Calculated properties

Task: estimate the HSE06 result for Ca₂RhGaN (P4/mmm).
Answer: E_form -0.5 eV atom⁻¹

Task: estimate the optPBE-vdW result for MnReIr10 (C2/m).
Answer: E_form -0.1 eV atom⁻¹